DFT results

baddeleyite-type hafnium oxide, complex formed by Ti substituting for Hf and Li at an interstitial site (Ti<sub>Hf</sub>–Li<sub>i</sub>), charge -1, spin 1, about C1 symmetry, nucleus: Hf with 7 O at 2.06 to 2.25 Å, 3.53 Å from the atom with the most spin
functional: PBEsol on HSE06 geometries
spin-up minus spin-down electron count in the atom's Voronoi cell: 0.009 electrons

zircon (ZrSiO<sub>4</sub>), complex formed by F substituting for O and a vacancy on the O sublattice (F<sub>O</sub>–V<sub>O</sub>), charge 0, spin 1/2, about Cs symmetry, nucleus: Zr with 6 O at 2.11 to 2.27 Å and 1 F at 2.28 Å, 3.07 Å from the atom with the most spin
functional: PBEsol on HSE06 geometries
remark: this charge is never the stable one
spin-up minus spin-down electron count in the atom's Voronoi cell: 0.209 electrons

alpha-gallium nitride, Ir substituting for Ga (Ir<sub>Ga</sub>), charge 0, spin 1, about Cs symmetry, nucleus: Ir with 4 N at 2.02 to 2.13 Å, part of the defect and with the most spin
functional: DD-PBE0 on HSE06 geometries
spin-up minus spin-down electron count in the atom's Voronoi cell: 1.216 electrons

zinc blende gallium phosphide (space group F-43m), Mn substituting for Ga (Mn<sub>Ga</sub>), charge 0, spin 2, about C3v symmetry, nucleus: Ga with 4 P at 2.33 to 2.36 Å, 3.9 Å from the atom with the most spin, mean of 6 alike
functional: DFT-HSE06
spin-up minus spin-down electron count in the atom's Voronoi cell: 0.013 electrons
N<sub>s</sub>↑ − N<sub>s</sub>↓ in the atom's PAW sphere: 0.004 electrons
l = 1 component of the spin population in the atom's PAW sphere: 0.007 electrons
N<sub>d</sub>↑ − N<sub>d</sub>↓ in the atom's PAW sphere: 0.001 electrons

4H-silicon carbide (space group P6<sub>3</sub>mc), complex formed by a Si-on-C antisite defect and a native C interstitial (Si<sub>C</sub>–C<sub>i</sub>), 4H polytype, charge +1, spin 1/2, on the quasi-cubic site of C, about Cs symmetry, nucleus: Si with 4 C at 1.80 to 1.89 Å, 1.8 Å from the atom with the most spin
functional: DD-PBE0 on HSE06 geometries
remark: this charge is never the stable one
spin-up minus spin-down electron count in the atom's Voronoi cell: 0.002 electrons

silicon-I, Ca at an interstitial site (Ca<sub>i</sub>), charge 0, spin 1, about C3v symmetry, nucleus: Si with 4 Si at 2.34 to 2.49 Å and 1 Ca at 2.82 Å, 2.82 Å from the atom with the most spin, mean of 3 alike
functional: r2SCAN on HSE06 geometries
remark: probably depends on the cell's size
spin-up minus spin-down electron count in the atom's Voronoi cell: 0.051 electrons

rutile tin dioxide, complex formed by In substituting for Sn and N substituting for O (In<sub>Sn</sub>–N<sub>O</sub>), charge +3, spin 1/2, about C1 symmetry, nucleus: Sn with 6 O at 2.00 to 2.24 Å, 3.16 Å from the atom with the most spin
functional: PBEsol on HSE06 geometries
spin-up minus spin-down electron count in the atom's Voronoi cell: 0.015 electrons

cubic yttrium oxide (space group Ia-3), Sn substituting for Y (Sn<sub>Y</sub>), charge 0, spin 1/2, on the Y site with 6 O at a mean 2.28 Å, about S6 symmetry, nucleus: Sn with 6 O at 2.27 to 2.28 Å, part of the defect and with the most spin
functional: DFT-HSE06
remark: this charge is never the stable one
spin-up minus spin-down electron count in the atom's Voronoi cell: 0.347 electrons
N<sub>s</sub>↑ − N<sub>s</sub>↓ in the atom's PAW sphere: 0.487 electrons
l = 1 component of the spin population in the atom's PAW sphere: -0.005 electrons

alpha-quartz silica (space group P3<sub>2</sub>21), complex formed by S substituting for O and S substituting for O (S<sub>O</sub>–S<sub>O</sub>), charge +1, spin 1/2, about C2 symmetry, nucleus: Si with 3 O at 1.59 to 1.60 Å and 1 S at 2.15 Å, 2.15 Å from the atom with the most spin, mean of 2 alike
functional: DFT-HSE06
spin-up minus spin-down electron count in the atom's Voronoi cell: 0.013 electrons
N<sub>d</sub>↑ − N<sub>d</sub>↓ in the atom's PAW sphere: 0.002 electrons

zinc-blende SiGe (space group F-43m), B on Si's site next to interstitial F, an ordered alloy, charge -1, spin 1/2, about C3v symmetry, nucleus: Si with 4 Ge at 2.40 to 2.41 Å, 3.83 Å from the atom with the most spin, mean of 3 alike
functional: PBEsol on HSE06 geometries
remark: this charge is never the stable one; probably depends on the cell's size
spin-up minus spin-down electron count in the atom's Voronoi cell: 0.007 electrons

zircon-type hafnium silicate, complex formed by B substituting for Si and Ti substituting for Hf (B<sub>Si</sub>–Ti<sub>Hf</sub>), charge 0, spin 1/2, about Cs symmetry, nucleus: Si with 4 O at 1.62 to 1.64 Å, 3.14 Å from the atom with the most spin
functional: DFT-HSE06
remark: a lower, rearranged state exists
spin-up minus spin-down electron count in the atom's Voronoi cell: -0.001 electrons

zinc-blende GaAs (space group F-43m), Si on Ga's site next to a vacancy of Ga, charge 0, spin 1, about C1 symmetry, nucleus: As with 3 Ga at 2.43 to 2.46 Å, 3.66 Å from the atom with the most spin
functional: r2SCAN on HSE06 geometries
remark: the ground state is unsure
spin-up minus spin-down electron count in the atom's Voronoi cell: 0.085 electrons

B1 magnesium oxide, Nb substituting for Mg (Nb<sub>Mg</sub>), charge +1, spin 1, about D4h symmetry, nucleus: Nb with 6 O at 2.11 to 2.18 Å, part of the defect and with the most spin
functional: PBEsol on HSE06 geometries
spin-up minus spin-down electron count in the atom's Voronoi cell: 1.421 electrons

ordered Hf<sub>0.5</sub>Zr<sub>0.5</sub>O<sub>2</sub> (space group Pc), complex formed by Si substituting for Hf and Ta substituting for Hf (Si<sub>Hf</sub>–Ta<sub>Hf</sub>), polar orthorhombic phase, Hf and Zr in alternate (001) planes, charge 0, spin 1/2, about C1 symmetry, nucleus: Si with 4 O at 1.64 to 1.69 Å, part of the defect, 4.16 Å from the atom with the most spin
functional: r2SCAN on HSE06 geometries
remark: this charge is never the stable one
spin-up minus spin-down electron count in the atom's Voronoi cell: 0.000 electrons

zinc blende indium phosphide (space group F-43m), complex formed by N substituting for P and H at an interstitial site (N<sub>P</sub>–H<sub>i</sub>), charge 0, spin 1/2, about C3v symmetry, nucleus: In with 1 H at 2.32 Å and 3 P at 2.55 Å, with the most spin
functional: PBEsol on HSE06 geometries
spin-up minus spin-down electron count in the atom's Voronoi cell: 0.213 electrons

β-silicon nitride (space group P6<sub>3</sub>/m), Hg substituting for Si (Hg<sub>Si</sub>), charge +1, spin 3/2, about C1 symmetry, nucleus: Hg with 4 N at 2.04 to 2.15 Å, part of the defect, 2.13 Å from the atom with the most spin
functional: r2SCAN on HSE06 geometries
remark: the ground state is unsure
spin-up minus spin-down electron count in the atom's Voronoi cell: 0.160 electrons

m-zirconia, complex formed by Cl substituting for O and Ta substituting for Zr (Cl<sub>O</sub>–Ta<sub>Zr</sub>), charge -1, spin 1/2, on the O site with 3 Zr at a mean 2.09 Å, about C1 symmetry, nucleus: Ta with 6 O at 2.09 to 2.32 Å and 1 Cl at 2.39 Å, part of the defect and with the most spin
functional: DD-PBE0 on HSE06 geometries
remark: this charge is never the stable one
spin-up minus spin-down electron count in the atom's Voronoi cell: 0.685 electrons

rutile titanium dioxide (space group P4<sub>2</sub>/mnm), Pt substituting for Ti (Pt<sub>Ti</sub>), charge +2, spin 1, about C1 symmetry, nucleus: O with 3 Ti at 1.92 to 1.99 Å, 2.77 Å from the atom with the most spin, mean of 2 alike
functional: r2SCAN on HSE06 geometries
spin-up minus spin-down electron count in the atom's Voronoi cell: 0.020 electrons

α-alumina (space group R-3c), complex formed by Ca substituting for Al and Hf substituting for Al (Ca<sub>Al</sub>–Hf<sub>Al</sub>), charge +2, spin 1, about C1 symmetry, nucleus: Hf with 6 O at 2.00 to 2.08 Å, part of the defect, 5.36 Å from the atom with the most spin
functional: PBEsol on HSE06 geometries
spin-up minus spin-down electron count in the atom's Voronoi cell: 0.000 electrons

wurtzite AlN (space group P63mc), O on N's site next to Si on Al's site, charge -1, spin 1/2, about Cs symmetry, nucleus: Si with 3 N at 1.83 to 1.96 Å, part of the defect and with the most spin
functional: DFT-HSE06
spin-up minus spin-down electron count in the atom's Voronoi cell: 0.264 electrons
N<sub>s</sub>↑ − N<sub>s</sub>↓ in the atom's PAW sphere: -0.012 electrons
l = 1 component of the spin population in the atom's PAW sphere: 0.059 electrons
N<sub>d</sub>↑ − N<sub>d</sub>↓ in the atom's PAW sphere: 0.028 electrons

hexagonal lanthanum oxide (space group P-3m1), complex formed by Al substituting for La and a vacancy on the O sublattice (Al<sub>La</sub>–V<sub>O</sub>), charge -1, spin 1/2, on the O site with 4 La at a mean 2.39 Å, about Cs symmetry, nucleus: La with 7 O at 2.33 to 2.73 Å, 3.85 Å from the atom with the most spin, mean of 2 alike
functional: r2SCAN on HSE06 geometries
spin-up minus spin-down electron count in the atom's Voronoi cell: 0.007 electrons

alpha-germanium, complex formed by substitutional C and H at an interstitial site (C<sub>Ge</sub>–H<sub>i</sub>), at the measured lattice, charge 0, spin 1/2, about C3v symmetry, nucleus: Ge with 4 Ge at 2.41 to 2.45 Å, 2.41 Å from the atom with the most spin, mean of 3 alike
functional: PBEsol on HSE06 geometries
spin-up minus spin-down electron count in the atom's Voronoi cell: 0.025 electrons